Simulation summary

| Compound | Symmetry | Case | Theory | Remark | Result |
|---|---|---|---|---|---|
| hexagonal Mo2P3 | P-6m2, #187 | - | DFT (r2SCAN) | - | electronic density of states near the Fermi level (within about 0.2 eV) 0.196 states/eV per atom; orientationally averaged unscreened plasma frequency 2.700 eV; in-plane Drude plasma frequency 3.281 eV; bulk resistivity × MFP, directional mean 33.95 10⁻¹⁶ Ω m²; in-plane ρ_0 × λ (⊥ c) 23.48 10⁻¹⁶ Ω m² |
| α-sodium azide | - | - | GW (G0W0 from PBE) | - | computed energy gap 7.36 eV |
| Sr2LiSi | Amm2 | - | DFT (PBEsol) | - | formation enthalpy -0.21 eV/atom |
| SrNiMn2 | R3m | - | PET-OMat-S (machine-learned potential) | not the ground state | bulk modulus B 38 GPa |
| orthorhombic SrTlAlTeSe3 | Aem2, #39 | - | HISS | - | computed energy gap 1.17 eV |
| tetragonal LiAgGa2S4 | I-4, #82 | lattice fixed to that of LiAgGa2Se4 | DFT (r2SCAN) | - | lowest zone-center optical phonon frequency (negative if imaginary) 49.81 cm⁻¹; mean high-frequency relative permittivity 5.242; zero-frequency electronic refractive index (directional average) 2.290 |
| orthorhombic ordered Ge0.5Si0.5O2 | C222_1, #20 | - | DFT (r2SCAN) | without LO-TO splitting | highest-frequency Γ mode without LO–TO splitting 1120 cm⁻¹ |
| rhombohedral ordered SnS0.4Se0.4Te0.2 | R3m, #160 | (10-10) biaxial strain, ε = +1.2% | DFT (r2SCAN) | - | lowest zone-center optical phonon frequency (negative if imaginary) 27.92 cm⁻¹ |
| SrPdF6 | Fm-3m | +3% biaxial strain in the (001) plane, other dimensions held | hybrid DFT (HSE06) | - | lowest zone-center optical phonon frequency (negative if imaginary) 34.54 cm⁻¹ |
| rhombohedral ordered In0.2Ga0.8P0.6As0.4 | R3m, #160 | at a pressure of 1.5 GPa | SevenNet-0 (machine-learned potential) | - | atomic volume 22.4 Å³/atom |
| orthorhombic Ba2SrO3 | Cmcm, #63 | at a pressure of 1.5 GPa | hybrid DFT (HSE06) | - | computed energy gap 4.00 eV |
| tetragonal ZrTiPd | P4/nmm, #129 | - | EAM (force field) | doubtful: it relaxed to a cell whose proportions differ from the given one's by over 8% | G_H 27.29 GPa; Young's modulus (Voigt–Reuss–Hill average) 76.61 GPa; second-order elastic constant C11 138.6 GPa; second-order elastic constant C12 129.3 GPa; second-order elastic constant C13 128.4 GPa; second-order elastic constant C33 142.2 GPa |